r2SCAN meta-GGA gives Sc2Hf5N8 (Immm) a lowest principal plasma energy of 5.06 eV, a plasma frequency anisotropy ω_p,mid/ω_p,max along the principal axes of 1, a solar absorptance α_s (flat surface) of 51 %, a luminous transmittance in daylight (10 nm film) of 85 %, a Q_LSP (−ε′/ε″) at 633 nm of 0.00 and a reflectance at 633 nm of 15 %.
r2SCAN meta-GGA predicts that Rb6K6WO6 (R-3) has a lowest principal plasma energy of 2.02 eV, a plasma frequency anisotropy ω_p,mid/ω_p,max along the principal axes of 1, a solar absorptance α_s (flat surface) of 57 %, a luminous transmittance in daylight (10 nm film) of 94 %, a Q_LSP (−ε′/ε″) at 633 nm of 0.58 and a reflectance at 633 nm of 35 %.
r2SCAN meta-GGA predicts that KSr2Ta3O9 (P-3m1) has a lowest principal plasma energy of 3.98 eV, a plasma frequency anisotropy ω_p,mid/ω_p,max along the principal axes of 1, a solar absorptance α_s (flat surface) of 37 %, a luminous transmittance in daylight (10 nm film) of 98 %, a Q_LSP (−ε′/ε″) at 633 nm of 3.91 and a reflectance at 633 nm of 78 %.
r2SCAN meta-GGA predicts that PtAu2Al6 (P-3m1) has a lowest principal plasma energy of 6.78 eV, a plasma frequency anisotropy ω_p,mid/ω_p,max along the principal axes of 1, a solar absorptance α_s (flat surface) of 23 %, a luminous transmittance in daylight (10 nm film) of 69 %, a Q_LSP (−ε′/ε″) at 633 nm of 3.79 and a reflectance at 633 nm of 87 %.
r2SCAN+rVV10 predicts that Rb11Ag3O5 (R3m) has a lowest principal plasma energy of 0.00 eV, a plasma frequency anisotropy ω_p,mid/ω_p,max along the principal axes of 1, a solar absorptance α_s (flat surface) of 66 %, a luminous transmittance in daylight (10 nm film) of 87 %, a Q_LSP (−ε′/ε″) at 633 nm of 0.00 and a reflectance at 633 nm of 8 %.
r2SCAN+rVV10 gives Pt3Te8 (R-3) a lowest principal plasma energy of 3.59 eV and a plasma frequency anisotropy ω_p,mid/ω_p,max along the principal axes of 0.77.
r2SCAN meta-GGA predicts that Mg4ZrN3 (R-3m) has a lowest principal plasma energy of 1.66 eV, a plasma frequency anisotropy ω_p,mid/ω_p,max along the principal axes of 1, a solar absorptance α_s (flat surface) of 54 %, a luminous transmittance in daylight (10 nm film) of 73 %, a Q_LSP (−ε′/ε″) at 633 nm of 0.00 and a reflectance at 633 nm of 41 %.
r2SCAN meta-GGA gives K2C6F (P-3m1) a lowest principal plasma energy of 1.27 eV, a plasma frequency anisotropy ω_p,mid/ω_p,max along the principal axes of 1, a solar absorptance α_s (flat surface) of 45 %, a luminous transmittance in daylight (10 nm film) of 90 %, a Q_LSP (−ε′/ε″) at 633 nm of 1.94 and a reflectance at 633 nm of 60 %.
r2SCAN meta-GGA predicts that MgTiON (P4/mmm) has a lowest principal plasma energy of 2.30 eV, a plasma frequency anisotropy ω_p,mid/ω_p,max along the principal axes of 1, a solar absorptance α_s (flat surface) of 46 %, a luminous transmittance in daylight (10 nm film) of 89 %, a Q_LSP (−ε′/ε″) at 633 nm of 2.17 and a reflectance at 633 nm of 53 %.
r2SCAN meta-GGA predicts that Ca4Sc2O5 (P-3m1) has a lowest principal plasma energy of 0.95 eV, a plasma frequency anisotropy ω_p,mid/ω_p,max along the principal axes of 1, a solar absorptance α_s (flat surface) of 44 %, a luminous transmittance in daylight (200 nm film) of 0.00 %, a Q_LSP (−ε′/ε″) at 555 nm of 0.99 and a reflectance at 555 nm of 53 %.
r2SCAN meta-GGA predicts that LiY3S4 (Pm-3m) has a lowest principal plasma energy of 4.99 eV, a plasma frequency anisotropy ω_p,mid/ω_p,max along the principal axes of 1, a solar absorptance α_s (flat surface) of 48 %, a luminous transmittance in daylight (10 nm film) of 86 %, a Q_LSP (−ε′/ε″) at 633 nm of 1.06 and a reflectance at 633 nm of 51 %.
r2SCAN meta-GGA gives B2 NiGa (Pm-3m) (wavelength: 633, thickness: 10) a lowest principal plasma energy of 7.38 eV, a plasma frequency anisotropy ω_p,mid/ω_p,max along the principal axes of 1, a reflectance at 633 nm of 38 %, a Q_LSP (−ε′/ε″) at 633 nm of 0.00, a L* of 72 and an a* of -7.
r2SCAN meta-GGA predicts that MgAl2Zr6N9 (R3m) has a lowest principal plasma energy of 0.10 eV, a plasma frequency anisotropy ω_p,mid/ω_p,max along the principal axes of 1, a solar absorptance α_s (flat surface) of 27 %, a luminous transmittance in daylight (200 nm film) of 1 %, a Q_LSP (−ε′/ε″) at 555 nm of 3.46 and a reflectance at 555 nm of 78 %.
r2SCAN meta-GGA predicts that MgZr6Al3C8 (Pm) (wavelength: 633, thickness: 10) has a lowest principal plasma energy of 1.61 eV, a plasma frequency anisotropy ω_p,mid/ω_p,max along the principal axes of 0.98, a spectral width of the transparent region above the lowest plasmon frequency of 0.00 eV, a reflectance at 633 nm of 40 %, a Q_LSP (−ε′/ε″) at 633 nm of 0.00 and a L* of 63.
r2SCAN+rVV10 predicts that TmS2 (P4/nmm) has a lowest principal plasma energy of 0.17 eV, a plasma frequency anisotropy ω_p,mid/ω_p,max along the principal axes of 1, a solar absorptance α_s (flat surface) of 44 %, a luminous transmittance in daylight (10 nm film) of 86 %, a Q_LSP (−ε′/ε″) at 1064 nm of 6.44 and a reflectance at 1064 nm of 71 %.
r2SCAN+rVV10 predicts that Cu2Ge3As2Te2 (Pc) (wavelength: 1064, thickness: 10) has a lowest principal plasma energy of 0.16 eV, a plasma frequency anisotropy ω_p,mid/ω_p,max along the principal axes of 0.68, a reflectance at 1064 nm of 41 %, a Q_LSP (−ε′/ε″) at 1064 nm of 0.00, a L* of 64 and an a* of -2.
r2SCAN+rVV10 gives K3C4S (R-3m) a lowest principal plasma energy of 0.00 eV, a plasma frequency anisotropy ω_p,mid/ω_p,max along the principal axes of 1, a solar absorptance α_s (flat surface) of 66 %, a luminous transmittance in daylight (10 nm film) of 93 %, a Q_LSP (−ε′/ε″) at 1064 nm of 1.35 and a reflectance at 1064 nm of 64 %.
r2SCAN meta-GGA predicts that Tl2HgInO4 (P4/mmm) has a lowest principal plasma energy of 5.14 eV, a plasma frequency anisotropy ω_p,mid/ω_p,max along the principal axes of 0.99, a solar absorptance α_s (flat surface) of 44 %, a luminous transmittance in daylight (10 nm film) of 89 %, a Q_LSP (−ε′/ε″) at 633 nm of 0.99 and a reflectance at 633 nm of 43 %.
DFT (PBEsol) predicts that CaTi3N4 (R-3m) (wavelength: 555, thickness: 200) has a lowest principal plasma energy of 3.43 eV, a plasma frequency anisotropy ω_p,mid/ω_p,max along the principal axes of 1, a reflectance at 555 nm of 19 %, a Q_LSP (−ε′/ε″) at 555 nm of 0.00, a L* of 52 and an a* of 3.
r2SCAN+rVV10 predicts that Cs2HgSbCl6 (Fm-3m) (wavelength: 633, thickness: 10) has a lowest principal plasma energy of 2.55 eV, a plasma frequency anisotropy ω_p,mid/ω_p,max along the principal axes of 1, a spectral width of the transparent region above the lowest plasmon frequency of 0.18 eV, a reflectance at 633 nm of 9 %, a Q_LSP (−ε′/ε″) at 633 nm of 0.00 and a L* of 47.
r2SCAN meta-GGA predicts that Y4AsS3 (I4/mmm) has a lowest principal plasma energy of 5.36 eV, a plasma frequency anisotropy ω_p,mid/ω_p,max along the principal axes of 1, a solar absorptance α_s (flat surface) of 34 %, a luminous transmittance in daylight (200 nm film) of 3 %, a Q_LSP (−ε′/ε″) at 555 nm of 0.55 and a reflectance at 555 nm of 33 %.
r2SCAN+rVV10 predicts that RbAg2 (P6/mmm) has a lowest principal plasma energy of 2.44 eV, a plasma frequency anisotropy ω_p,mid/ω_p,max along the principal axes of 1, a solar absorptance α_s (flat surface) of 50 %, a luminous transmittance in daylight (10 nm film) of 53 %, a Q_LSP (−ε′/ε″) at 633 nm of 0.16 and a reflectance at 633 nm of 42 %.
r2SCAN meta-GGA predicts that CaInO2 (R-3m) has a lowest principal plasma energy of 0.71 eV, a plasma frequency anisotropy ω_p,mid/ω_p,max along the principal axes of 1, a solar absorptance α_s (flat surface) of 71 %, a luminous transmittance in daylight (10 nm film) of 91 %, a Q_LSP (−ε′/ε″) at 633 nm of 0.00 and a reflectance at 633 nm of 10 %.
r2SCAN+rVV10 gives Bi7Te (Pnnm) (wavelength: 633, thickness: 10) a lowest principal plasma energy of 0.47 eV, a plasma frequency anisotropy ω_p,mid/ω_p,max along the principal axes of 0.85, a reflectance at 633 nm of 80 %, a Q_LSP (−ε′/ε″) at 633 nm of 0.72, a L* of 92 and an a* of -2.